{"compound": "Pd₈AlSi₂", "space_group": "C2/m, no. 12", "method": "DFT (r2SCAN)", "formation energy from the elements [eV atom⁻¹]": -0.62}
{"compound": "TbYNBr3", "space_group": "C2/m", "method": "r²SCAN+rVV10", "formation energy from the elements [eV atom⁻¹]": -2.13}
{"compound": "Sr2Pd4ZnGe3", "space_group": "P-4m2", "method": "DFT (r2SCAN)", "formation energy from the elements [eV atom⁻¹]": -0.71}
{"compound": "AuBiSb", "space_group": "P2₁3, no. 198", "method": "r²SCAN+rVV10", "formation energy from the elements [eV atom⁻¹]": -0.03}
{"compound": "CaMgAg₂Au₄", "space_group": "R-3m, no. 166", "method": "DFT (r2SCAN)", "formation energy from the elements [eV atom⁻¹]": -0.41}
{"compound": "NpOF", "space_group": "Pmmn, no. 59", "method": "DFT (r2SCAN)", "formation energy from the elements [eV atom⁻¹]": -3.83}
{"compound": "C₈H₅BrN₂S", "space_group": "P-1, no. 2", "method": "r²SCAN+rVV10", "formation energy from the elements [eV atom⁻¹]": 0.09}
{"compound": "C₁₀H₈Br₂CuI₂N₂", "space_group": "C2/c, no. 15", "method": "r²SCAN+rVV10", "formation energy from the elements [eV atom⁻¹]": -0.01}
{"compound": "C₃H₂₀Cl₂N₂O₅Pt", "space_group": "P-1, no. 2", "method": "r²SCAN+rVV10", "formation energy from the elements [eV atom⁻¹]": -0.61}
{"compound": "Zr₁₂In₃Sb", "space_group": "Pmmm, no. 47", "method": "DFT (r2SCAN)", "formation energy from the elements [eV atom⁻¹]": -0.33}
{"compound": "K₂HgSiTe₄", "space_group": "I-42m, no. 121", "method": "r²SCAN+rVV10", "formation energy from the elements [eV atom⁻¹]": -0.65}
{"compound": "Ag3Cd4F12", "space_group": "Im-3", "method": "DFT (r2SCAN)", "formation energy from the elements [eV atom⁻¹]": -1.98}